Simulation summary

one H substituting for O in amorphous InGaZnO4; DD-PBE0 (remark: a learned potential made the glass; not checked against measurements); σ over sites of the H insertion energy per atom, from H2 gas into the vacancy, empty charge state 0, filled charge state +1, EF = CBM 0.37 eV; σ over sites of the H insertion energy per atom, from H2 gas into the vacancy, empty charge state +2, filled charge state +1, EF = CBM 0.44 eV
one Rh adatom on free-standing monolayer 1H-MoS2 with three vacant S columns around one ring; HSE06+rVV10 on r2SCAN+rVV10 geometries (remark: the same calculation in r2SCAN+rVV10 missed its lab check); adsorption energy at the most stable site, relative to the isolated atom (positive = bound) 5.01 eV; energy at the penetration transition state, referenced to the free atom -4.19 eV; energy relative to an adatom on the pristine sheet at its deepest site -2.37 eV; saddle-point energy for permeation through the sheet, relative to an adatom on the pristine sheet -1.55 eV
gallium zinc oxide (amorphous, 1 Ga per 5 Zn), Ga atom (neighbours O at 1.80, 1.84, 1.87 and 1.90 Å; nearest metal Zn at 2.69 Å; 2.67 Å from the defect) at an O vacancy holding two H (charge +1; as two H on metals; the missing O was bonded to 2 Ga and 1 Zn; nearest metals Ga at 1.7 Å, Zn at 1.8 Å, Ga at 2.9 Å, Zn at 3.5 Å and Zn at 3.5 Å); LAK on r2SCAN geometries (remark: a learned potential made the glass; the isotropic part lacks core polarization; this form is never the stable one in HSE06); ⁶⁹Ga isotropic hyperfine coupling constant -35.5 MHz; ⁶⁹Ga principal hyperfine coupling (smallest in magnitude) -35.1 MHz; gallium-69 principal hyperfine parameter A of intermediate magnitude -35.2 MHz; ⁶⁹Ga HFC tensor principal value of greatest magnitude -36.2 MHz
adatom of Ti on the Se face of free-standing Janus 2H-MoSSe monolayer; rev-vdW-DF2 (remark: the same atoms are lower as another defect; not checked against measurements); binding energy of the free neutral atom to the sheet (positive if bound) 2.10 eV
CH2NCH adsorbed on Si-terminated CoSi2(111); RPBE//rev-vdW-DF2 (remark: the same calculation in rev-vdW-DF2 missed its lab check); ΔEf (vs. CH4(g), NH3(g), H2(g)) 3.96 eV
TaF5 adsorbate on the (101) surface of α-cristobalite SiO2 with a single silanol coverage of 4.9 per nm², adsorbed without dissociation, 0.61/nm²; r2SCAN+rVV10; net QTAIM charge of the adsorbate -0.08 e; vacuum level shift upon adsorption 0.29 eV
β-Si3N4 (P63/m), O on N's site next to P on Si's site, charge +1, spin 1/2, on the N site with 3 Si at a mean 1.73 Å, about Cs symmetry, nucleus: Si with 4 N at 1.72 to 1.78 Å, 3.07 Å from the atom with the most spin, mean of 2 alike; DD-PBE0 on HSE06 geometries (remark: this charge is never the stable one); spin-up minus spin-down electron count in the atom's Voronoi cell 0.008 electrons
gaseous CdI2, name: cadmium diiodide; B2GP-PLYP-D3(BJ)//ωB97X-D3(BJ) (remark: not checked against measurements; probably a little low, as the bonds to iodine come out too short); vertical electron affinity 0.68 eV; vertical detachment energy of the anion 2.42 eV
wurtzite GaN alloyed with Gd at 4.17% of the cation sites, σ = 0, monodomain, single SQS configuration, Ga46Gd2N48; DFT (PBEsol) (remark: the same calculation in r2SCAN+rVV10 missed its lab check); piezoelectric strain constant d33 3.4 pm/V; piezoelectric strain constant d31 -1.7 pm/V; piezoelectric strain constant d15 -3.6 pm/V; d33,f (clamped film, along c) 2.41 pm/V
the gas-phase dissociative ionization e⁻ + GeMe2(NH2)2 → GeMe2(NH2)⁺ + NH2 + 2 e⁻; r2SCAN-D4//ωB97X-D3(BJ) (remark: not checked against measurements); minimum energy thermochemically required for the reaction at 0 K 9.50 eV
a 5-layer stack of BN in Ab Bc Ca Ab Bc stacking, sites lettered from the bottom, anions in capitals; optB86b-vdW (remark: not checked against measurements); distance between neighboring atomic planes at the interface of layers 1 and 2 from the bottom 3.258 angstrom; distance between neighboring atomic planes at the interface of layers 2 and 3 from the bottom 3.250 angstrom; distance between neighboring atomic planes at the interface of layers 3 and 4 from the bottom 3.250 angstrom; distance between neighboring atomic planes at the interface of layers 4 and 5 from the bottom 3.258 angstrom
platinum (Pt) (Fm-3m, No. 225), (111) face, no reconstruction; RPBE on rescaled PBEsol geometries (remark: not checked against measurements); surface energy 1.27 J m⁻²; vs experimental value: Pt (Fm-3m): mean surface energy 2.28 J/m² (polycrystal)
reaction Mo((CH3)3CN)2(N(CH3)2)2* → Mo((CH3)3CN)(N(CH3)2)2* + (CH3)3CN* on Si-terminated tetragonal MoSi2(112) precovered with 15.7 Si per nm², 1.65 nm² of surface per periodic cell; rev-vdW-DF2 (remark: this method missed its lab check on clean surfaces' barriers; the surface itself rearranges; the layer rearranges into a lower form than its reference; the search may have missed a lower arrangement of the layer; the layer is metastable; only an estimate, as no saddle converged); ETS − EIS, with the adsorbed reactant as initial state 1.28 eV; TS energy vs. gas-phase reactant -1.50 eV
Ga–O bond scission in Ga(OH)2(H2O)–OIn(OH)2(H2O) (cluster model of In-, Ga-, Zn- or Sn-based oxides like IGZO or ITO) by H3PO4 in water, 3 additional explicit H₂O, etchant at 1 mol L⁻¹, path starting with binding of the new group at the metal center; ωB97M-V/C-PCM//B3LYP-D4 (remark: this method missed its lab check; includes the metal's uptake of water; the metal may hold too few waters; forms with a further bridge, which can be much lower, were left out); ΔG(separated reactants → reactant complex) at 25 °C -63.7 kJ/mol; Gibbs free energy of the first transition state (Ga-O bond formation and H transfer) relative to the separated reactants at 25 °C -49.0 kJ/mol; G_rel of the intermediate after coordination of a new non-water ligand to the metal and before bond cleavage (25 °C, reference: separated reactants) -79.2 kJ/mol; ΔG‡(TS2) with respect to the separated reactants for Ga–O bond scission at 25 °C -43.2 kJ/mol; Gibbs energy ΔG of the post-reactive complex relative to the reactants at infinite separation (25 °C) -58.8 kJ/mol
monoclinic hafnia, H interstitial defect next to a F interstitial defect, total magnetic moment 1 μB for q = +1 and 0 μB for q = 0; DFT (r2SCAN) (remark: from an extrapolated curve; such values missed their lab check); relaxation energy in charge state +1, from the equilibrium geometry of charge state 0 1.16 eV; Huang–Rhys factor S for relaxation in charge state +1 from the geometry of charge state 0 36
gas-phase reaction Ru(cyclo[CHCHCHCHN])(EtCp) + Si(OH)4 → Ru(cyclo[CHCHCHCHN])(OSi(OH)3) + EtCpH, second reactant: a molecular model of a silanol, in a model with no Si-H; surface modeled: silica; EtCpH: 1-ethylcyclopentadiene; ωB97X-D3(BJ); entropy of the singlet transition state relative to the separated reactants at 298 K and 1 bar -187.9 J/(mol K); ZPE correction to the singlet barrier height measured from the isolated reactants -8.7 kJ/mol
CH3C(CH2)(CH3)NH2* → CH3C(CH)(CH3)NH2* + H* on Ir(111); optB88-vdW//rev-vdW-DF2 (remark: not checked against measurements); energy of reaction with all species adsorbed separately -0.17 eV
zinc-blende indium(III) phosphide, substitutional C impurity at the In site, 1E20 defects/cc, defect charge +1, free-carrier scattering off; PBEsol (partly with r2SCAN force constants) + T-matrix and Boltzmann transport (remark: the same calculation in r2SCAN missed its lab check on dopants that give free carriers); lattice thermal conductivity κL at room temperature in the mass-only approximation for defect scattering 28.8 W/(m·K)
titanium disilicide (TiSi2) (Fddd, No. 70), O_i migration, a < b < c setting, along [100], where transport is fastest, in 1 bar O2, extrapolated from the dilute limit with compound formation ignored; PBEsol + harmonic transition-state theory on rescaled r2SCAN geometries and vibrations (remark: not checked against measurements; reaching this path from the most stable site may cost more; beyond the dilute limit, so only a formal value); log₁₀ of the permeability Φ (atoms m⁻¹ s⁻¹) at 100 °C 24.3; log₁₀ of the permeability Φ (atoms m⁻¹ s⁻¹) at 400 °C 21.4; log₁₀ of the permeability Φ (atoms m⁻¹ s⁻¹) at 800 °C 20.2
disilicon dinitride oxide (Si2ON2) (Cmc21, No. 36), W interstitial defect; hybrid DFT (HSE06); nearest-neighbor W-O distance (charge state +3) 2.13 angstrom; nearest-neighbor W-O distance (charge state +2) 2.19 angstrom; nearest-neighbor W-N distance (charge state +1) 2.19 angstrom; nearest-neighbor W-N distance (charge state 0) 2.19 angstrom; nearest-neighbor W-N distance (charge state -1) 2.20 angstrom; nearest-neighbor W-N distance (charge state -2) 2.17 angstrom
an isolated pair of neutral In and Hf atoms, lowest electronic state found, head-on collision, by centre-of-mass energy; scalar-relativistic LDA (remark: not checked against measurements); distance of closest approach at 300 eV 0.968 angstrom; distance of closest approach at 1000 eV 0.730 angstrom; distance of closest approach at 3000 eV 0.537 angstrom
rutile TiO2 with 2 Ga for Ti and 1 O vacancy in 8 formula units, lowest arrangement found, (110) film clamped to the lattice of MoO2, space group P1, the ideal rutile cell's axes a ≤ b; DFT (LDA) (remark: the same calculation in PBEsol on the r2SCAN+rVV10 structure missed its lab check; for one orientation of the dopants); ε∞ along a 5.59; ε∞ (E ∥ b) 5.60; high-frequency dielectric constant along c 6.62
3C-SiC (space group F-43m) doped with 1.5×10²¹ cm⁻³ Sn occupying 3.12% of the C sites, periodic dopants in charge state q = 0, undoped lattice parameters from r2SCAN, w/o SOC; TASK on r2SCAN geometries (remark: not checked against measurements; the valence band edge is ill-defined); calculated mean energy of the Sn p level in the gap (above the valence band edge) 0.79 eV; calculated bottom of the Sn p level in the gap (above the valence band edge) 0.40 eV; calculated top of the Sn p level in the gap (above the valence band edge) 1.08 eV; electron occupancy of the Sn p-derived defect level in the gap 100 %; share on Sn of the Sn p level in the gap 33 %
Si40C44H60 model of a-SiC:H at 42 at% H, reaction Si-CH3 + NH3 → Si-NH2 + CH4 of one molecule with one Si-CH3 bond, at one 1.88 Å bond picked as typical, with the attacked Si bonded to 4 C, and the leaving C to 3 H and 1 Si at angles of 106°, 108° and 120° to the bond, with the molecule beside it, before it reacts; r2SCAN+rVV10 (remark: the glass is a bond-switching model); Bader charge on the attacked Si atom 2.78 e; Bader charge of the leaving carbon -0.73 e; net Bader charge on the reacting molecule's N -1.20 e; transferred-H Bader charge 0.40 e